We ran B2GP-PLYP-D3(BJ)//ωB97X-D3(BJ) on the gas-phase ion-pair formation e⁻ + GaMe2(NMe3) → GaMe(NMe3)⁺ + CH3⁻ + e⁻ (remark: not checked against measurements) and found that its thermochemical threshold energy at 0 K is 7.99 eV.
We ran ωB97M-V//ωB97X-D3(BJ) on the gas-phase dissociative ionization e⁻ + SiH2Et2 → SiH2Et⁺ + C2H5 + 2 e⁻ (remark: not checked against measurements) and found that its thermochemical threshold energy at 0 K is 10.62 eV.
When the gas-phase dissociative electron attachment e⁻ + Ta(NMe2)3 → Ta(NMe2)2 + NMe2⁻ is calculated with ωB97M-V//ωB97X-D3(BJ) (remark: not checked against measurements), the thermochemical threshold energy at 0 K is 3.21 eV.
We ran ωB97M-V//ωB97X-D3(BJ) on the gas-phase dissociative ionization e⁻ + Mo(NMe2)3 → Mo(NMe2)2⁺ + NMe2 + 2 e⁻ (remark: not checked against measurements) and found that its thermochemical threshold energy at 0 K is 8.98 eV.
When H⁻ formation from gaseous HNiPr₂ by electron-induced ion-pair dissociation, leaving (CH₃)₂CHNHC(CH₃)₂⁺ (parent molecule: diisopropylamine) is calculated with ωB97M-V//ωB97X-D3(BJ) (remark: not checked against measurements), the thermochemical threshold energy at 0 K is 7.80 eV.
When the gas-phase dissociative ionization e⁻ + PH2Me → PHMe⁺ + H + 2 e⁻ is calculated with r2SCAN-D4//ωB97X-D3(BJ) (remark: not checked against measurements), the thermochemical threshold energy at 0 K is 12.17 eV.
We ran r2SCAN-D4//ωB97X-D3(BJ) on the gas-phase ion-pair formation e⁻ + BOF → BF⁺ + O⁻ + e⁻ (remark: not checked against measurements) and found that its thermochemical threshold energy at 0 K is 16.81 eV.
We ran ωB97M-V//ωB97X-D3(BJ) on the gas-phase ion-pair formation e⁻ + MoCp2Br → MoCpBr⁺ + Cp⁻ + e⁻ (remark: not checked against measurements) and found that its thermochemical threshold energy at 0 K is 8.51 eV.
When the gas-phase dissociative electron attachment e⁻ + Zr(allyl)Cl3 → ZrCl3 + allyl⁻ is calculated with PBE0-D3(BJ)//ωB97X-D3(BJ) (remark: not checked against measurements), the thermochemical threshold energy at 0 K is 2.28 eV.
When the gas-phase electron-impact dissociative ionization PF₂Cl + e⁻ → Cl⁺ + PF₂ + 2e⁻ is calculated with PBE0-D3(BJ)//ωB97X-D3(BJ) (remark: not checked against measurements), the thermochemical threshold energy at 0 K is 16.62 eV.
We ran PBE0-D3(BJ)//ωB97X-D3(BJ) on the gas-phase dissociative electron attachment e⁻ + SiF3(Me-amd) → SiF2(Me-amd)⁻ (rearranged) + F (Me-amd: N,N'-dimethylacetamidinato) (remark: not checked against measurements) and found that its thermochemical threshold energy at 0 K is 5.20 eV.
When the gas-phase electron-impact dissociative ionization ReBr₃ + e⁻ → Br⁺ + ReBr₂ + 2e⁻ is calculated with r2SCAN-D4//ωB97X-D3(BJ) (remark: not checked against measurements), the thermochemical threshold energy at 0 K is 14.76 eV.